HSE06-D3(BJ)//r2SCAN+rVV10 run on Si(100)-p(2×2) buckled-dimer surface, adsorbate-free, reaction SiMe3(NHSiMe3) → SiMe3* + NHSiMe3* (dissociative adsorption), 1.18 nm² supercell (remark: not checked against measurements) finished: binding energy of the reactant to the surface (negative if bound) = -1.35 eV, reaction energy ΔE (separated reactants → product) = -2.84 eV
HSE06 hybrid DFT run on substitutional fluorine impurity (F_O) in amorphous Ga₂O₃, at the oxygen site whose three bonds to gallium measured 1.86, 1.89 and 1.96 Å before defect formation (remark: a learned potential made the glass; not checked against measurements; one site in one model) finished: Fermi level, counted upwards from the conduction band minimum, at which the ion takes two electrons and parts into a neutral O vacancy and a distant ion (charge +1) = 0.06 eV
rev-vdW-DF2 run on clean wz-ZnO(101̄0) surface, ordered monolayer of the sulfonic acid C6H6O3S (R-SO3H → RSO3* + H*, R = phenyl, H* on a surface anion), packing density 2.98 molecules/nm², 1 per supercell (remark: this kind of calculation missed its lab check; such changes were mostly too negative) finished: work function shift ΔΦ on coating (vacuum-level step, excluding band bending) = -0.74 eV
LDA on r2SCAN+rVV10 geometries run on antipolar Pbca HfO₂ (210) slab in vacuum (8 cation layers), indices for (a, b, c) = (10.0, 5.2, 5.0) Å, 6 H₂O(ads) per 73 Å² on each side (remark: the same calculation in r2SCAN+rVV10 missed its lab check) finished: surface energy (mean of both faces, relative to the crystal and free H2O at 0 K) = -0.72 J/m², integral adsorption energy per H₂O, starting from the uncovered film (negative for exothermic uptake) = -1.955 eV
DD-PBE0 on HSE06 geometries run on gallium nitride GaN, N–Sc defect pair (Nᵢ–Sc_Ga), charge +2, spin 1/2, about Cs symmetry, nucleus: Ga with 3 N at 1.87 Å, 2.56 Å from the atom with the most spin (remark: the isotropic part lacks core polarization) finished: A_iso(⁶⁹Ga) = 4.67 MHz, b(⁶⁹Ga) (axial hf term, A∥ = a + 2b) = 0.33 MHz
r2SCAN meta-GGA run on B diffusion along the coincidence interface of Cu(111) with bcc Ta(110), commensurate 14:10 supercell, rotated 10.2°, with Ta strained 3.1%/-2.7% (remark: this method missed its lab check; an idealized interface) finished: solute segregation energy from the preferred site in bulk copper (negative for binding) = -1.87 eV
transition-state theory with Eckart tunneling on ωB97M-V//ωB97X-D3(BJ) run on gas-phase insertion WH2Cp2 + SiHCl → WH(SiH2Cl)Cp2 (remark: this method missed its lab check on rates; overstated, as the saddle lies below the reactants; may be far slower at low pressure) finished: log10 of the per-collision reaction probability at 100 °C in the high-pressure limit = -3.1, log10 of the per-collision reaction probability at 200 °C in the high-pressure limit = -3.6, log10 of the per-collision reaction probability at 300 °C in the high-pressure limit = -3.9, log10 of the per-collision reaction probability at 400 °C in the high-pressure limit = -4.1
HSE06-D3(BJ)//r2SCAN+rVV10 run on pristine AlN(101̄0) surface, reaction N2H4 → NHNH2* + H* (dissociative adsorption), 0.93 nm² surface cell (remark: not checked against measurements) finished: E_ads of the unreacted molecule (negative = bound) = -2.65 eV, reaction energy from separated reactants to product = -3.30 eV, reaction energy ΔE, separated reactants → product, at the most favorable site found = -3.70 eV